Simulation summary

Calculations on the reaction Zr(MeCp)2* + H* → Zr(MeCp)* + MeCpH* on Si-terminated ZrSi2(021) (axes c < a < b) (MeCpH: 1-methylcyclopentadiene) with harmonic transition-state theory on RPBE//rev-vdW-DF2 (remark: the saddle is only one stage's, and another may be higher; DFT didn't follow the whole path) yield a common logarithm of the rate constant of the forward reaction in s⁻¹ per site, at 200 °C and unit coverages of -6.2, a common logarithm of the rate constant of the forward reaction in s⁻¹ per site, at 300 °C and unit coverages of -2.8, a common logarithm of the rate constant of the forward reaction in s⁻¹ per site, at 400 °C and unit coverages of -0.4 and a log10 of the backward rate constant in site⁻¹ s⁻¹ at 300 °C and unit coverages of -1.5.
Calculations on the reaction SiClI* → SiCl* + I* on Si-terminated HfSi(210) (axes b < c < a) with harmonic transition-state theory on r2SCAN+rVV10//rev-vdW-DF2 (remark: the same calculation in rev-vdW-DF2 missed its lab check on barriers) yield a log10 of the rate constant of the forward reaction in s⁻¹ at 200 °C of 10.7, a log10 of the rate constant of the forward reaction in s⁻¹ at 300 °C of 11.1, a log10 of the rate constant of the forward reaction in s⁻¹ at 400 °C of 11.3 and a log10 of the backward rate constant in site⁻¹ s⁻¹ at 300 °C and unit coverages of 9.9.
Calculations on the reaction AlH(CH3)2* → Al(CH3)2* + H* on Al/Ir-terminated IrAl(110) precovered with 2.9 PF3 per nm² (1.02 nm² cell) with harmonic transition-state theory on r2SCAN+rVV10//rev-vdW-DF2 (remark: the same calculation in rev-vdW-DF2 missed its lab check on clean surfaces' barriers; a bond is so stretched that an adsorbate may be little more than its pieces; no saddle, as the path falls straight to the products) yield a log10 of the rate constant of the forward reaction in s⁻¹ at 200 °C of 11.2, a log10 of the rate constant of the forward reaction in s⁻¹ at 300 °C of 11.4, a log10 of the rate constant of the forward reaction in s⁻¹ at 400 °C of 11.6 and a log10 of the backward rate constant in site⁻¹ s⁻¹ at 300 °C and unit coverages of 9.2.
Calculations on the elementary step CH3OH* → CH2OH* + H* on O-covered Ru(0001) with 5.9 preadsorbed O atoms per nm² (slab area 1.02 × 10⁻¹⁴ cm² per cell) with harmonic transition-state theory on rev-vdW-DF2 (remark: this method missed its lab check on clean surfaces' barriers; the barrier may be too high, as the path starts above the reactants' lowest state) yield a log10 of the rate constant of the forward reaction in s⁻¹ at 200 °C of 2.8, a log10 of the rate constant of the forward reaction in s⁻¹ at 300 °C of 4.5, a log10 of the rate constant of the forward reaction in s⁻¹ at 400 °C of 5.6 and a log10 of the backward rate constant in site⁻¹ s⁻¹ at 300 °C and unit coverages of 8.4.
With harmonic transition-state theory on RPBE//rev-vdW-DF2, we obtain for the reaction Co(iPr-amd)2* → Co(CH3CH(CH3)NC(CH3)NC(CH3)CH3)(iPr-amd)* + H* on Co/Si-terminated CoSi(100) precovered with 1.9 N(CH3)2 per nm² (1.56 nm² cell, iPr-amd: N,N'-diisopropylacetamidinate) (remark: close to its periodic image, so may depend on the cell's size; the barrier may be far too high, as the path may not begin at the reactant's lowest pose; may be too fast, as any rise to the separated fragments isn't counted; may be bound too weakly, as this method favours another spin; the reactant is unbound in this method, so this means little) a log10 of the rate constant of the forward reaction in s⁻¹ at 200 °C of -12.5, a log10 of the rate constant of the forward reaction in s⁻¹ at 300 °C of -8.1 and a log10 of the rate constant of the forward reaction in s⁻¹ at 400 °C of -4.9.
With harmonic transition-state theory on rev-vdW-DF2, we obtain for the reaction COH* → OH* + C* on Al-terminated NiAl(100) (remark: this method missed its lab check on barriers; the saddle has no imaginary mode on a rigid slab) a log10 of the rate constant of the forward reaction in s⁻¹ at 200 °C of 8.7, a log10 of the rate constant of the forward reaction in s⁻¹ at 300 °C of 9.2, a log10 of the rate constant of the forward reaction in s⁻¹ at 400 °C of 9.6 and a log10 of the backward rate constant in site⁻¹ s⁻¹ at 300 °C and unit coverages of -12.5.
With harmonic transition-state theory on optB88-vdW//rev-vdW-DF2, we obtain for the reaction TiBr4* → TiBr3* + Br* on Al-terminated Al3Ti(110) precovered with 17.1 H per nm² (1.4 nm² cell) (remark: the same calculation in rev-vdW-DF2 missed its lab check on clean surfaces' barriers; the layer rearranges into a higher form than its reference, and a lower one may exist; the search may have missed a lower arrangement of the layer; may be too fast, as any rise to the separated fragments isn't counted) a log10 of the rate constant of the forward reaction in s⁻¹ at 200 °C of 6.3, a log10 of the rate constant of the forward reaction in s⁻¹ at 300 °C of 7.4 and a log10 of the rate constant of the forward reaction in s⁻¹ at 400 °C of 8.2.
Calculations on the elementary step Al(CH3)3Cl* → Al(CH3)3* + Cl* on the Al termination of Al3Ta(110) at 8.6 nm⁻² C precoverage (slab area 1.4 × 10⁻¹⁴ cm² per cell) with harmonic transition-state theory on r2SCAN+rVV10//rev-vdW-DF2 (remark: the same calculation in rev-vdW-DF2 missed its lab check on clean surfaces' barriers; the surface itself rearranges; the layer rearranges into a lower form than its reference; the layer has a lower arrangement that the search missed; counts from the reactant's rearranged layer; may include a further rebuilding of the surface) yield a log10 of the rate constant of the forward reaction in s⁻¹ at 200 °C of 8.3, a log10 of the rate constant of the forward reaction in s⁻¹ at 300 °C of 9.3 and a log10 of the rate constant of the forward reaction in s⁻¹ at 400 °C of 10.0.
Calculations on the elementary step MoOCl4* → MoOCl3* + Cl* on the Si termination of Mo3Si(110) at 5.2 nm⁻² I precoverage (slab area 1.35 × 10⁻¹⁴ cm² per cell) with harmonic transition-state theory on rev-vdW-DF2 (remark: this method missed its lab check on clean surfaces' barriers; only an estimate, as no saddle converged; may be too fast, as any rise to the separated fragments isn't counted) yield a log10 of the rate constant of the forward reaction in s⁻¹ at 200 °C of 6.9, a log10 of the rate constant of the forward reaction in s⁻¹ at 300 °C of 7.9 and a log10 of the rate constant of the forward reaction in s⁻¹ at 400 °C of 8.6.
Calculations on the reaction Ir(MeCp)* + O* → Ir* + cyclo[C(CH3)CH(O)CHCHCH]* on Ir(100) with harmonic transition-state theory on RPBE//rev-vdW-DF2 (remark: the saddle is only one stage's, and another may be higher; DFT didn't follow the whole path) yield a common logarithm of the rate constant of the forward reaction in s⁻¹ per site, at 200 °C and unit coverages of -21.4, a common logarithm of the rate constant of the forward reaction in s⁻¹ per site, at 300 °C and unit coverages of -15.6, a common logarithm of the rate constant of the forward reaction in s⁻¹ per site, at 400 °C and unit coverages of -11.6 and a log10 of the backward rate constant in site⁻¹ s⁻¹ at 300 °C and unit coverages of -1.6.
With harmonic transition-state theory on optB88-vdW//rev-vdW-DF2, we obtain for the surface reaction (CH3)2NNH2(ads) → N(CH3)2(ads) + NH2(ads) on C6H6-covered Mo(110) (1.7 C6H6 per nm²) (slab area 1.75 × 10⁻¹⁴ cm² per cell) (remark: the same calculation in rev-vdW-DF2 missed its lab check on clean surfaces' barriers; may be too fast, as any rise to the separated fragments isn't counted) a log10 of the rate constant of the forward reaction in s⁻¹ at 200 °C of 11.9, a log10 of the rate constant of the forward reaction in s⁻¹ at 300 °C of 12.2 and a log10 of the rate constant of the forward reaction in s⁻¹ at 400 °C of 12.4.
Calculations on the reaction Al(N(CH3)2)(hfac)* → Al(hfac)* + N(CH3)2* on Al/Cu-terminated η2-CuAl(001) (axes b < c < a) (hfac: hexafluoroacetylacetonate) with harmonic transition-state theory on r2SCAN+rVV10//rev-vdW-DF2 (remark: the same calculation in rev-vdW-DF2 missed its lab check on barriers; the saddle has no imaginary mode on a rigid slab) yield a log10 of the rate constant of the forward reaction in s⁻¹ at 200 °C of -1.8, a log10 of the rate constant of the forward reaction in s⁻¹ at 300 °C of 0.9, a log10 of the rate constant of the forward reaction in s⁻¹ at 400 °C of 2.8 and a log10 of the backward rate constant in site⁻¹ s⁻¹ at 300 °C and unit coverages of 8.7.